[GGA-PBEsol] Ba10SbP7 [C2] (remark: doubtful): mean electronic dielectric constant ε∞ = 10.63, zero-frequency electronic refractive index (directional average) = 3.260